r²SCAN molecular dynamics gives a recoiling P atom in InP [F-43m] (bonded to 4 In, 144-atom cell at 0 K, kicked along [-0.08 -1 -0.75], 33° from pointing at a bonded neighbour, on a line that passes 0.7 Å from the P atom 4.1 Å ahead) (remark: not checked against measurements) a total formation energy of the relaxed defects left by a recoil of 15.7 eV of 3.79 eV and a total formation energy of the relaxed defects left by a recoil of 17.2 eV of 5.82 eV.
r²SCAN molecular dynamics gives a primary knock-on antimony atom in gallium antimonide [F-43m] (bonded to 4 Ga, 144-atom cell at 0 K, kicked about 3° off [100], 52° from pointing at a bonded neighbour, on a line that passes 2.0 Å from the Ga atom 4.7 Å ahead) (remark: not checked against measurements) a total formation energy of the relaxed defects left by a recoil of 14.3 eV of 6.71 eV.